Compound & Symmetry & Case & Method & Remark & Result \\
\hline
surface reaction CHNH$_2$_ads → CHNH_ads + H_ads on TiN(100), N/Ti termination & - & - & RPBE//rev-vdW-DF2 & not checked against measurements & ΔE$_{rxn}$ (species adsorbed separately) 0.05 eV \\
In$_2$O$_3$ in the amorphous state & - & O atom (neighbours In at 2.09 Å (which has 6 O), In at 2.09 Å (5 O), In at 2.23 Å (5 O); 3.59 Å from the defect) at an O vacancy (charge +2; the missing O was bonded to 3 In; nearest metals In at 2.5 Å, In at 2.9 Å, In at 3.2 Å, In at 3.6 Å and In at 3.8 Å), broadened by 1 eV, energy scale aligned to the experimental peak of ZnO & LAK with a full core hole on r2SCAN geometries & not checked against measurements; a learned potential made the glass; includes a lasting rearrangement of the glass & peak absorption cross section at the oxygen K edge (1st peak out of 4) 1.07 Mb; oxygen K-edge photoabsorption cross section at peak 2 of 4 0.60 Mb; maximum cross-section of the 3rd of 4 peaks in the O K-edge absorption spectrum 0.60 Mb; σ$_{abs}$ at the 4th of 4 O K-edge maxima 0.36 Mb \\
a Si vacancy near the interface of HfO2/SiO2 on Si0.75Ge0.25(001) strained to Si & - & 1.7 Å into the Si0.75Ge0.25 from interface 1, the upper (001) face of Si0.75Ge0.25 against SiO2, at a site bonded to 1 Ge + 3 Si & HISS & one site in one model; a nearby site is lower; a lower state of another sort isn't counted; includes a wider rearrangement of the stack; the same calculation in HSE06 missed its lab check & effective electron correlation energy, U_eff, of the defect in charge state 0 0.68 eV \\
an extra Al atom in amorphous Ni50Zr50 & - & relaxed from the largest voids, mean over sites & DFT (r2SCAN) & a learned potential made the glass & Al Bader charge at the local minimum 0.64 e; volume assigned to aluminum at rest by Bader partitioning of the charge density 13.0 Å3; magnetic moment of Al at rest (not at a saddle point) 0.0 μB; first-neighbour distance of the Al atom at its local energy minimum 2.40 Å \\
CH$_3$C(CH$_3$)NH/MoSi$_2$(10-11) (hexagonal phase, Si termination) & - & - & detailed balance with unit sticking on optB88-vdW//rev-vdW-DF2 & the same calculation in rev-vdW-DF2 missed its lab check on binding energies & log10 k$_{des}$ (s⁻¹) at 200 °C -0.9; log10 k$_{des}$ (s⁻¹) at 300 °C 2.6; log10 k$_{des}$ (s⁻¹) at 400 °C 5.0 \\
Cl-terminated m-HfO$_2$(-111) (9.2 Cl nm⁻²) & - & reaction Hf(C2H5)2* + 2 Cl* → Hf vacancy + HfCl2(C2H5)2(g) at a top Hf atom (originally bonded to 4 O and 3 Cl), surface area of 1.31 nm² per cell & rev-vdW-DF2//r2SCAN+rVV10 & not checked against measurements; includes the strain of a crowded layer; may include a rearrangement of the surface & energy change on desorption of the etch product 1.38 eV \\
alpha-Al$_2$O$_3$ & R-3c, rhombohedral & vacant Al site next to Cl substituting for O, charge -1, spin 1/2, about C1 symmetry, nucleus: Al with 6 O at 1.85 to 1.97 Å, 4.0 Å from the atom with the most spin & DD-PBE0 on HSE06 geometries & - & quadrupole coupling constant C$_Q$(²⁷Al) 2.22 MHz; spin density integrated over the atom's Voronoi cell 0.004 electrons \\
clean Mo(110) surface & - & surface Mo atom (bonded to 10 Mo, and to Cl and Si of the adsorbate; 0.1 Å above the adsorbate-free surface's top heavy atom) beside the adsorbed product of the step SiH2Cl* → SiH2* + Cl* (earlier: SiH2Cl2 dissociates at its bond to Cl), adsorbate coverage of 0.89 per nm² & PBEsol ΔSCF on r2SCAN+rVV10 geometries & its lab check passed, but had no case like this; the product may have lower forms & Mo 3d5/2 binding energy (referenced to the Fermi level, calibrated to one measured line) 227.86 eV; Mo 3d5/2 chemical shift referenced to the substrate's own Mo 3d5/2 line -0.04 eV \\